Computed values

Compound; Space group; System; Functional; Remark; Substitutional energy [eV]
In3GaAl3P7; R3m; Hg substituting for In (site 1 of 3), 1 in 9; DFT (r2SCAN); -; 1.66
Nb-Pt-Ni compound Nb₂PtNi; P4/mmm; point defect Al_Ni, sublattice concentration 1/8; optPBE-vdW; doubtful: it includes the strain energy of another functional's geometry; -0.41
beta′-MoO₃; P2₁/c; point defect Re_Mo (site 2 of 2), sublattice concentration 1/8; DFT (PBEsol); -; 1.17
TiHf5NbC7; Cm; B substituting for C (site 2 of 7), 1 in 21; hybrid DFT (HSE06); -; 0.93
tetragonal InTe; -; point defect Zn_In (4-fold site), sublattice concentration 1/16; PET-OMat-S (machine-learned potential); -; 0.27
vanadium molybdenum silicide V₅MoSi₂; P4̄m2; point defect Zr_V (site 1 of 2), sublattice concentration 1/20; r2SCAN+rVV10; -; 1.53
Ti-Al compound TiAl₂; I4₁/amd; point defect Nb_Al (next to 8 Al and 4 Ti), sublattice concentration 1/16; BEEF-vdW; doubtful: it includes the strain energy of another functional's geometry; 0.74
titanium cobalt germanide Ti₄Co₇Ge₆; Im3̄m; point defect Ga_Ge, sublattice concentration 1/12; DFT (r2SCAN); -; 0.07